{"formula": "intermetallic Y2Rh", "sg": "Pnma", "xc": "r2SCAN meta-GGA", "real part of the dielectric function at 633 nm": 4.2, "imaginary permittivity ε″ at 633 nm": 14}
{"formula": "calcium cobalt arsenide CaCo2As2", "sg": "I4/mmm", "xc": "r2SCAN meta-GGA", "real part of the dielectric function at 633 nm": -0.14, "imaginary permittivity ε″ at 633 nm": 16}
{"formula": "strontium gold gallium silicide Sr2Au3Ga4Si2", "sg": "Cmmm", "xc": "r2SCAN meta-GGA", "real part of the dielectric function at 633 nm": -2.8, "imaginary permittivity ε″ at 633 nm": 15}
{"formula": "ZrSc3C2S2", "sg": "P3m1", "xc": "r2SCAN meta-GGA", "real part of the dielectric function at 633 nm": 14, "imaginary permittivity ε″ at 633 nm": 7.1}